At the r²SCAN level, Na$_{3}$Cd$_{2}$SbS$_{6}$ [#12] shows a mean electron mass of 0.97 m_e. According to r²SCAN, In$_{2}$AlCrS$_{6}$ [#15] has a mean electron mass of 2.60 m_e. At the r²SCAN level, strontium tin oxide (SrSnO$_{3}$) [#11] shows a mean electron mass of 0.43 m_e. According to r²SCAN, NaCuF$_{2}$ [#166] has a mean electron mass of 1.20 m_e. At the r²SCAN level, KDy(CO3)2 [C2/c] shows a mean electron mass of 1.30 m_e. At the r²SCAN level, TcPO$_{5}$ [#15] shows a mean electron mass of 3.90 m_e. According to r²SCAN+rVV10, YPSe3S [P-1] has a mean electron mass of 0.89 m_e. At the r²SCAN level, TlAgNpS$_{3}$ [#63] shows a mean electron mass of 4.00 m_e. According to r²SCAN+U, Mn$_{2}$GaCrO$_{6}$ [#1] has a mean electron mass of 4.50 m_e. At the r²SCAN level, RbAlF4 [P4/mmm] shows a mean electron mass of 0.51 m_e. At the r²SCAN+rVV10 level, beta-Cu2HgI4 [I-42m] shows a mean electron mass of 0.27 m_e. At the r²SCAN+rVV10 level, Cs$_{2}$SiB$_{4}$S$_{9}$ [#5] shows a mean electron mass of 1.80 m_e.